Calculated properties

DFT-PBEsol gives titanium bismuth iron oxide (TiBiFe₂O₆) in R3, rhombohedral a magnetic moment of 0.0 Bohr magnetons per atom.

DFT (r2SCAN) gives scandium molybdenum chromium oxide (ScMo₄Cr₂O₁₇) in P3̄m1, trigonal a magnetic moment of 0.0 Bohr magnetons per atom.

DFT-PBEsol gives manganese(II) selenide in R3̄m, rhombohedral (+2% biaxial strain in the (11-20) plane, other dimensions held) a magnetic moment of 0.0 Bohr magnetons per atom.

DFT (LDA) predicts that CoNi in P4/mmm (+1.5% biaxial strain in the (001) plane) has a magnetic moment of 1.1 Bohr magnetons per atom. As measured, unstrained Co0.5Ni0.5 (alloy, fcc, Fm-3m) has a saturation moment per atom of 1.173 μB (298 K).

DFT-PBE predicts that the Pt-Ni-Al compound Pt₃Ni₁₂Al in P4/mmm, tetragonal has a magnetic moment of 0.4 Bohr magnetons per atom.

DFT (r2SCAN) predicts that Cr3S4-type tricobalt tetraselenide has a magnetic moment of 0.2 Bohr magnetons per atom.

DFT (LDA) predicts that CoAl2 in P-3m1 (spins alternating (10-11) planes) has a magnetic moment of 0.0 Bohr magnetons per atom.

DFT (LDA) predicts that iron nickel boride (FeNiB₂) in Imma, orthorhombic (+4.5% biaxial strain in the (001) plane, other dimensions held) has a magnetic moment of 0.2 Bohr magnetons per atom.

DFT-PBE predicts that the Co-Pt-Ni compound CoPtNi₂ in R3m, rhombohedral has a magnetic moment of 0.8 Bohr magnetons per atom.

TPSS gives manganese oxide (Mn₅O₈) in C2/m, monoclinic (-3.6% uniaxial strain along [010]) a magnetic moment of 0.1 Bohr magnetons per atom.

DFT (r2SCAN) gives manganese gold aluminum carbide (Mn₆AuAlC₂) in P4/mmm, tetragonal a magnetic moment of 1.7 Bohr magnetons per atom.

DFT-PBE predicts that lithium manganese indium antimonide (LiMn₆In₃Sb₃) in P6̄m2, hexagonal has a magnetic moment of 1.1 Bohr magnetons per atom.